Computed values

When PEt3 adsorbed on α-cristobalite SiO2(101) with 4.9 single silanols per nm² (coverage 0.61 per nm², intact) is calculated with RPBE-D3//r2SCAN+rVV10 (remark: the same calculation in r2SCAN+rVV10 missed its lab check), the energy of adsorption, negative when adsorption is favorable is -0.80 eV. We ran r²SCAN on an In atom (neighbours O at 2.12, 2.15, 2.17, 2.17, 2.18 and 2.20 Å; nearest metal In at 3.15 Å; 2.85 Å from the defect) at interstitial H (charge +1; as a hydroxyl; nearest metals In at 2.5 Å, In at 2.6 Å, In at 2.7 Å, In at 2.7 Å and In at 2.7 Å) in amorphous In2O3 (remark: such values missed their lab check, which had only other elements; a learned potential made the glass) and found that its ¹¹⁵In quadrupole coupling C_Q (eQV_zz/h) is -103 MHz and its EFG asymmetry parameter η is 0.45. When antimony at the silicon position (Sb_Si) in sinoite (disilicon dinitride oxide) (in its lowest form at each charge) is calculated with DD-r2SCAN (remark: not checked against measurements), the trace of the relaxation volume tensor for q = -1, EF at the VBM is 15.2 Å^3, the relaxation volume at charge -1, Fermi level at the bottom of the conduction band is 5.1 Å^3, the gradient of formation energy against tensile biaxial strain, (001) plane, charge -1, p-type limit (EF at VBM) is -286 meV/% and the first derivative of the defect formation energy with respect to tensile strain, [100] uniaxial stress, q = -1, Fermi level pinned at the top of the valence band is -177 meV/%. When a single Cu adatom on W(110) with Ge in a quarter of its top layer is calculated with transition-state theory on RPBE with r2SCAN+rVV10's prefactor (remark: not checked against measurements; the added element's arrangement is assumed; the prefactor is assumed, and may be tenfold off), the exchange frequency per pathway with a surface atom at 25 °C is 11000 s⁻¹, the exchange frequency per pathway with a surface atom at 100 °C is 510000 s⁻¹, the exchange frequency per pathway with a surface atom at 250 °C is 3.9e+07 s⁻¹ and the exchange frequency per pathway with a surface atom at 400 °C is 4.2e+08 s⁻¹. When monoclinic gallium oxide (threefold (two octahedral Ga neighbors) O site) is calculated with GGA-PBEsol, the minimum oxygen–gallium separation r_min is 1.84 Å, the O–Ga stretching force constant for the nearest Ga atom is 12.4 eV/Å², the O–Ga distance (2nd to 3rd nearest Ga atoms) is 1.95 Å and the k_stretch(O–Ga) for the 2nd–3rd closest Ga atoms to O is 5.7 eV/Å². We ran r²SCAN on a complex of copper in an interstitial position and silicon at the hafnium position (Cu_i–Si_Hf) in monoclinic hafnium oxide in P21/c (in its lowest form at each charge) (remark: not checked against measurements) and found that its ε(2+/1+) − Ev is 1.78 eV, its pressure coefficient of the (+2/+1) charge transition level with respect to the valence band edge is -3 meV/GPa and its pressure coefficient of EC − ε(+2/+1) is 9 meV/GPa. When gaseous Co(MeCp)(CO) (name: carbonyl(methylcyclopentadienyl)cobalt) is calculated with r2SCAN-D4//ωB97X-D3(BJ), the IE_v is 7.42 eV. We ran detailed balance with unit sticking on optB88-vdW//rev-vdW-DF2 on CO adsorbed on Al-terminated γ-TiAl(110) (remark: the same calculation in rev-vdW-DF2 missed its lab check on binding energies) and found that its log₁₀ of the desorption rate coefficient in s⁻¹ at 200 °C is 0.2, its log₁₀ of the desorption rate coefficient in s⁻¹ at 300 °C is 3.0 and its log₁₀ of the desorption rate coefficient in s⁻¹ at 400 °C is 5.0. When the V–Sb pair (neutral atoms, isolated) (lowest electronic state found, classical scattering by the repulsive part of the potential, Sb striking V at rest, by laboratory energy) is calculated with scalar-relativistic r2SCAN (remark: not checked against measurements), the nuclear contribution to the stopping cross section at 339 eV is 652 eV Å², the nuclear contribution to the stopping cross section at 1017 eV is 1190 eV Å², the nuclear contribution to the stopping cross section at 3390 eV is 2050 eV Å² and the nuclear contribution to the stopping cross section at 10171 eV is 3190 eV Å². When the aqueous reaction in which HF breaks the Sn-O bond of the Sn(CH3)(OH)2-OSn(OH)2CH3 cluster (a model for a tin-oxo metal oxide resist) (3 further explicit waters, etchant at 1 mol/L, a path on which the metal first binds the new group) is calculated with PBE0-D3(BJ)/SMD//B3LYP-D4 (remark: this method missed its lab check; the metal has fewer neighbors than in many solids, so may react far more easily than its film; the metal may hold too few waters; ωB97M-V's barriers on metals are below measured ones; forms with a further bridge, which can be much lower, were left out), the Gibbs free energy barrier at 25 °C (largest rise from the reactants or any preceding minimum) is 40.1 kJ mol⁻¹ and the log10 k (Eyring, per bond, k in s⁻¹, 25 °C, 1 M etchant) is 5.8. When the gas-phase dissociative ionization e⁻ + SiMe2I → SiMe2⁺ + I + 2 e⁻ is calculated with B2GP-PLYP-D3(BJ)//ωB97X-D3(BJ) (remark: not checked against measurements), the minimum energy thermochemically required for the reaction at 0 K is 10.06 eV. We ran r²SCAN on substitutional lithium (Li_C) in diamond (carbon) (in its lowest form at each charge) (remark: the spin is unsure) and found that its Ω_rel at q = 0 is 5.8 Å^3, its lower bound over defect orientations of the formation energy change per unit tensile biaxial strain in the (001) plane, defect charge 0 is -293 meV/%, its maximum dE_f/dε over defect orientations for biaxial tensile strain in the (001) plane, charge state 0 is -293 meV/%, its lowest slope of formation energy vs. tensile strain among defect orientations, uniaxial stress along [110], charge 0 is -151 meV/% and its strain derivative of the defect formation energy for uniaxial stress along [110] (tensile strain positive), charge state 0, maximum over defect orientations is -138 meV/%. When an O atom (bonded to 2 In and 2 Zn; to 2 In and 3 Zn without the defect; 3.06 Å from the defect) at interstitial H (charge -1; as a hydroxyl; nearest metals Zn at 2.6 Å, In at 2.6 Å, Zn at 3.0 Å, In at 3.0 Å and In at 3.2 Å) in amorphous InGaZnO_x (In/Ga/Zn molar ratio 5/1/3) is calculated with HSE06 on r2SCAN geometries (remark: such values missed their lab check; a learned potential made the glass; it may ionize in a larger cell; metals trap two of the electrons, and in HSE06 such forms are almost never as stable as charge +1; includes a lasting rearrangement of the glass), the ¹⁷O quadrupole coupling constant (C_Q) is -1.85 MHz. When gaseous Nb(NtBu) (name: (tert-butylimido)niobium) is calculated with ωB97M-V without VV10//ωB97X-D3(BJ) (remark: not checked against measurements), the α_iso (static, electronic) is 24.1 Å^3. When vanadium(II) fluoride in P42/mnm is calculated with rev-vdW-DF2 (remark: not checked against measurements; has imaginary modes; open d shells are described poorly without a U), the ΔEf is -2.5 eV atom⁻¹. When Ni on Be's site in wurtzite BeO in P63mc is calculated with G0W0 from r2SCAN + r2SCAN relaxation energies (remark: less sure for a partly filled d or f shell; the host's gap may be too narrow; not converged with the cell's size; not checked against measurements), the ε(1-/2-) − Ev is 9.02 eV. We ran GGA-PBEsol on adsorbed atomic O on the (100) surface of Cu in Fm-3m (unreconstructed, with the step along [011], on the vicinal (9 -1 1) surface with terraces 11.4 Å wide, one O per 7.6 Å of step) (remark: not checked against measurements; sensitive to the k-mesh; the binding is too near zero to tell its sign) and found that its energetic preference for the best step site over the best terrace site (positive for accumulation at steps) is 0.01 eV, its change in step line energy upon O segregation from the terrace to the step edge is -2 meV/Å, its log10 enrichment factor of the preferred step site over the preferred terrace site from dilute-limit Boltzmann statistics at 25 °C is 0.2, its log10 enrichment factor of the preferred step site over the preferred terrace site from dilute-limit Boltzmann statistics at 200 °C is 0.1 and its log10 enrichment factor of the preferred step site over the preferred terrace site from dilute-limit Boltzmann statistics at 400 °C is 0.1. When scandium at the gallium position (Sc_Ga) in zinc blende gallium arsenide in F-43m (in the growth that favours it most, with chemical potentials relative to the elements of -3.19 eV for Sc and -0.9 eV for Ga) is calculated with r2SCAN with HSE06 band edges (remark: not checked against measurements), the formation energy (charge 0, Fermi level at VBM) is 1.66 eV, the formation energy (charge -1, Fermi level at VBM) is 3.67 eV and the formation energy with the Fermi level at midgap is 1.66 eV. When the gas-phase dissociative ionization e⁻ + RhCp(cod) → Rh(cod)⁺ + Cp + 2 e⁻ (cod: 1,5-cyclooctadiene) is calculated with PBE0-D3(BJ)//ωB97X-D3(BJ) (remark: not checked against measurements), the minimum energy thermochemically required for the reaction at 0 K is 9.79 eV. We ran r2SCAN on r2SCAN+rVV10 geometries on an S atom (bonded to H and C, and to 2 Mo of the surface) of intact adsorbed HexSH on Mo(110) surface with a 1/2 ML (2×1) oxygen overlayer in threefold sites (coverage 0.89 per nm²) (remark: at best metastable, as a reacted form is lower) and found that its ground-state q_Bader(S) is -0.11 e, its final-state Bader charge of S, including the core-hole charge is -0.27 e and its ΔN_Bader of the adsorbate (core-hole state minus ground state, overestimates charge transfer) is 0.73. We ran r2SCAN+rVV10 on the etch step (*N)2GeF2 + HF(g) + H2O(g) → (*N)GeF3···*NH + H2O(g) (HF adding across the Ge-N back bond, with H2O as the proton's relay; once the site has reacted with 1 HF; Ge in place of the reacting Si atom; the site also has a dative bond to *NH2) on β-Si3N4(0001) with 6.0 NH2 and 6.0 NH per nm² (1.50 nm² cell) and found that its highest occupied energy level of the slab relative to vacuum after the reaction step and removal of any gaseous product is -4.91 eV, its lowest unoccupied orbital energy ε_LUMO of the slab relative to E_vac (post-step, any volatile product removed) is -0.81 eV and its outward dipole difference per cell, μ_final − μ_initial, between the surfaces after and before the step, with any gaseous product desorbed is -0.16 e Å. We ran r²SCAN on Bi_Si at the 30° Shockley partial in silicon in Fd-3m (Burgers vector 1/6⟨112⟩, line along ⟨110⟩, glide plane (111), core structure: glide set, with its core atoms paired along the line, one defect per 15.4 Å of line) and found that its nearest-neighbor distance of Bi in bulk, q = +1 is 2.62 Å and its Lowdin charge of Bi, bulk defect in charge state +1 is 0.31 e. We ran scalar-relativistic r2SCAN on an isolated pair of neutral H and Sr atoms (lowest electronic state found, relative to the separate atoms) (remark: not checked against measurements) and found that its pair interaction energy at an interatomic distance of 0.6 Å is 65.42 eV, its pair interaction energy at an interatomic distance of 0.7 Å is 40.73 eV, its pair interaction energy at an interatomic distance of 0.8 Å is 26.36 eV, its pair interaction energy at an interatomic distance of 0.9 Å is 17.34 eV, its pair interaction energy at an interatomic distance of 1 Å is 11.46 eV and its pair interaction energy at an interatomic distance of 1.1 Å is 7.478 eV. We ran r2SCAN-D4//ωB97X-D3(BJ) on the gas-phase dissociative ionization e⁻ + SiH2(nPr) → SiH2 + nPr⁺ (rearranged) + 2 e⁻ (remark: not checked against measurements) and found that its minimum energy thermochemically required for the reaction at 0 K is 9.99 eV.